PBEsol+D3(BJ) run on In3AlN3As in Cm (remark: doubtful: it includes the strain energy of another functional's geometry) finished: energy of formation = -0.2 eV/atom
HSE06 run on VW2 in P-3m1 (remark: doubtful: it includes the strain energy of another functional's geometry) finished: energy of formation = -0.1 eV/atom
SevenNet-l3i5 (machine-learned potential) run on BaRh2P2 in I4/mmm finished: energy of formation = -1.0 eV/atom
PBEsol run on Zn3PBrI2 in Pm finished: energy of formation = -0.6 eV/atom
PBEsol run on CaCuAsN in P4/nmm finished: energy of formation = -0.5 eV/atom
r²SCAN run on Hf3TaTi6Ir2 in R3m finished: energy of formation = -0.4 eV/atom
r²SCAN run on Na2RuZnC6N6 in Fm-3m finished: energy of formation = -0.1 eV/atom
rSCAN run on Cd3Al3SbAs2Se3 in Cm (remark: doubtful: it includes the strain energy of another functional's geometry) finished: energy of formation = -0.6 eV/atom
PET-OMat-S (machine-learned potential) run on CaZn2Ga2N4 in Cm finished: energy of formation = -0.4 eV/atom
revTPSS run on Mg7HgO8 in Pmmm (remark: doubtful: it includes the strain energy of another functional's geometry) finished: energy of formation = -2.4 eV/atom
rVV10 run on SnZr3S8 in C2/m finished: energy of formation = -1.4 eV/atom
r2SCAN+rVV10 run on Ga7P2N4Sb in R3m finished: energy of formation = -0.3 eV/atom
PBEsol run on CsHg2GaSe4 in I222 finished: energy of formation = -0.6 eV/atom
SCAN+rVV10 run on La2NiPtSi2 in Pc finished: energy of formation = -1.0 eV/atom
r2SCAN+SOC run on NbVC in Cmmm (remark: doubtful: it includes the strain energy of another functional's geometry) finished: energy of formation = -0.5 eV/atom
r²SCAN run on Pt9MgAl2 in P-3m1 finished: energy of formation = -0.7 eV/atom
AM05 run on Sc2AuCu in Fm-3m finished: energy of formation = -0.5 eV/atom
MACE-MPA-0 (machine-learned potential) run on La3P2O in Immm finished: energy of formation = -2.0 eV/atom
r2SCAN+rVV10 run on Ta2V2WMo in P4mm finished: energy of formation = -0.1 eV/atom
r²SCAN run on Cd2Mg2SeTe3 in R3m finished: energy of formation = -0.9 eV/atom
HSE06 run on MgP4O8 in P-1 finished: energy of formation = -1.4 eV/atom
vdW-DF-cx run on CaNiPN in P4/nmm finished: energy of formation = -1.1 eV/atom
SevenNet-l3i5 (machine-learned potential) run on ScCo2BSi in I4mm finished: energy of formation = -0.7 eV/atom
PBEsol run on RuIrCuAl3 in P2/m finished: energy of formation = -0.4 eV/atom